First-principles data

Formula & Symmetry & Case & Method & Result \\
\hline
La$_2$ZnGa$_2$ & C2/m & - & SevenNet-0 (machine-learned potential) & incompressibility 49 GPa \\
Y$_2$CuTe & - & film with its surfaces parallel to the (010) planes, ca. 11 Å thick, in the ordered crystal's own setting & GAM & N(E) within ~0.2 eV of E$_F$ 1.008 states/eV per atom \\
BaTeSe$_2$ & P4mm & Rb replacing Ba, 1 in every 8 substituted & r2SCAN meta-GGA & substitution energy 2.25 eV \\
Zr$_2$PdGa & P4/mmm & (110) surface, film thickness 8.5 Å & r²SCAN+SOC & N(E) within ~0.2 eV of E$_F$ 0.992 states/eV per atom \\